Calculated properties

Task: estimate the DFT-r2SCAN result for an O atom (bonded to 2 In, 1 Ga and 1 Zn; 3.82 Å from the defect) at interstitial H (charge +1; as a hydroxyl; nearest metals Ga at 2.4 Å, Ga at 2.6 Å, In at 2.7 Å, Ga at 2.8 Å and Ga at 3.0 Å) in amorphous phase of In-Ga-Zn-O with 2:3:1 cation stoichiometry (remark: not checked against measurements; a learned potential made the glass; without the cell's charged background, about 0.2 eV higher per unit of positive charge; with the core hole its sign may differ).
Answer: initial-state O 1s core-level binding energy shift relative to the O average in the defect-free film 0.00 eV and initial-state contribution to the O 1s binding energy shift, referenced to the same atom with no defect present 0.10 eV

Q: What does DFT-r2SCAN give for an O atom (neighbours Ga at 1.87 Å (which has 5 O), Ga at 1.89 Å (5 O), In at 2.14 Å (6 O); 2.59 Å from the defect) at an O vacancy holding one H (charge -1; as H on metal; the missing O was bonded to 2 Ga; nearest metals Ga at 1.9 Å, Ga at 2.3 Å, Zn at 2.6 Å, Ga at 2.9 Å and Zn at 3.0 Å) in amorphous phase of In-Ga-Zn-O with 1:4:1 cation stoichiometry (remark: not checked against measurements; a learned potential made the glass; metals trap two of the electrons, and in HSE06 such forms are almost never as stable as charge +1; without the cell's charged background, about 0.2 eV higher per unit of positive charge; with the core hole its sign may differ)?
A: The initial-state O 1s core-level binding energy shift relative to the O average in the defect-free film is -0.51 eV and the initial-state contribution to the O 1s binding energy shift, referenced to the same atom with no defect present is -1.07 eV.

Q: What does DFT-r2SCAN give for an O atom (bonded to 2 Ga and 1 Zn; 3.62 Å from the defect) at interstitial H (charge +1; as a hydroxyl; nearest metals Ga at 2.3 Å, Zn at 2.4 Å, Zn at 2.5 Å, Zn at 2.5 Å and Ga at 2.9 Å) in underdense amorphous InGaZnO4 of density 5.53 g/cm³ (remark: not checked against measurements; a learned potential made the glass; without the cell's charged background, about 0.2 eV higher per unit of positive charge; with the core hole its sign may differ)?
A: The initial-state O 1s core-level binding energy shift relative to the O average in the defect-free film is 0.23 eV and the initial-state contribution to the O 1s binding energy shift, referenced to the same atom with no defect present is 0.10 eV.

Task: estimate the DFT-r2SCAN result for an O atom (bonded to 3 Ga; 3.62 Å from the defect) at interstitial H (charge -1; as a hydroxyl; nearest metals Ga at 2.4 Å, Ga at 2.5 Å, In at 2.6 Å, Ga at 3.0 Å and Ga at 3.1 Å) in amorphous indium-gallium oxide (1:5 In:Ga) (remark: not checked against measurements; a learned potential made the glass; metals trap two of the electrons, and in HSE06 such forms are almost never as stable as charge +1; without the cell's charged background, about 0.2 eV higher per unit of positive charge; with the core hole its sign may differ).
Answer: initial-state O 1s core-level binding energy shift relative to the O average in the defect-free film -0.55 eV and initial-state contribution to the O 1s binding energy shift, referenced to the same atom with no defect present -0.38 eV

Task: estimate the DFT-r2SCAN result for an O atom (bonded to 2 Ga and 1 Zn; 2.66 Å from the defect) at an O vacancy holding one H (charge -1; as H on metal; the missing O was bonded to 1 In and 2 Ga; nearest metals Ga at 1.9 Å, Ga at 1.9 Å, Zn at 3.0 Å, Ga at 3.1 Å and Ga at 3.2 Å) in amorphous In-Ga-Zn oxide (In:Ga:Zn = 1:2:1) (remark: not checked against measurements; a learned potential made the glass; it may ionize in a larger cell; metals trap two of the electrons, and in HSE06 such forms are almost never as stable as charge +1; includes a lasting rearrangement of the glass; without the cell's charged background, about 0.2 eV higher per unit of positive charge; with the core hole its sign may differ).
Answer: initial-state O 1s core-level binding energy shift relative to the O average in the defect-free film 0.06 eV and initial-state contribution to the O 1s binding energy shift, referenced to the same atom with no defect present 0.10 eV

Q: What does DFT-r2SCAN give for an O atom (bonded to 2 In and 2 Ga; 2.66 Å from the defect) at an O vacancy holding one H (charge +1; as H on metal; the missing O was bonded to 2 In and 1 Ga; nearest metals Ga at 1.9 Å, In at 2.3 Å, In at 2.6 Å, In at 3.2 Å and In at 3.4 Å) in amorphous indium-gallium oxide (2:1 In:Ga) (remark: not checked against measurements; a learned potential made the glass; without the cell's charged background, about 0.2 eV higher per unit of positive charge; with the core hole its sign may differ)?
A: The initial-state O 1s core-level binding energy shift relative to the O average in the defect-free film is 0.71 eV and the initial-state contribution to the O 1s binding energy shift, referenced to the same atom with no defect present is 0.19 eV.

Q: What does DFT-r2SCAN give for an O atom (bonded to 2 Ga and 1 Zn; 3.04 Å from the defect) at interstitial H (charge -1; as a hydroxyl; nearest metals Ga at 2.4 Å, Zn at 2.4 Å, Zn at 2.8 Å, Zn at 3.0 Å and Zn at 3.1 Å) in amorphous Ga-Zn oxide (Ga:Zn = 1:5) (remark: not checked against measurements; a learned potential made the glass; metals trap two of the electrons, and in HSE06 such forms are almost never as stable as charge +1; includes a lasting rearrangement of the glass; without the cell's charged background, about 0.2 eV higher per unit of positive charge; with the core hole its sign may differ)?
A: The initial-state O 1s core-level binding energy shift relative to the O average in the defect-free film is 0.05 eV and the initial-state contribution to the O 1s binding energy shift, referenced to the same atom with no defect present is 0.02 eV.

Task: estimate the DFT-r2SCAN result for an O atom (bonded to 3 Ga and 1 Zn; to 2 Ga and 1 Zn without the defect; 2.74 Å from the defect) at an O vacancy holding one H (charge +1; as H on metal; the missing O was bonded to 3 Ga; nearest metals Ga at 1.6 Å, Ga at 1.9 Å, Ga at 3.0 Å, Ga at 3.2 Å and Ga at 3.6 Å) in amorphous gallium-zinc oxide (5:1 Ga:Zn) (remark: not checked against measurements; a learned potential made the glass; includes a lasting rearrangement of the glass; without the cell's charged background, about 0.2 eV higher per unit of positive charge; with the core hole its sign may differ).
Answer: initial-state O 1s core-level binding energy shift relative to the O average in the defect-free film 0.65 eV and initial-state contribution to the O 1s binding energy shift, referenced to the same atom with no defect present 1.19 eV

Task: estimate the DFT-r2SCAN result for an O atom (bonded to 1 In and 2 Ga; 2.80 Å from the defect) at an O vacancy (charge +2; the missing O was bonded to 1 In and 2 Ga; nearest metals Ga at 1.8 Å, In at 2.1 Å, Ga at 2.6 Å, Ga at 3.2 Å and In at 3.3 Å) in amorphous indium-gallium oxide (1:2 In:Ga) (remark: not checked against measurements; a learned potential made the glass; includes a lasting rearrangement of the glass; without the cell's charged background, about 0.2 eV higher per unit of positive charge; with the core hole its sign may differ).
Answer: initial-state O 1s core-level binding energy shift relative to the O average in the defect-free film 0.22 eV and initial-state contribution to the O 1s binding energy shift, referenced to the same atom with no defect present 0.30 eV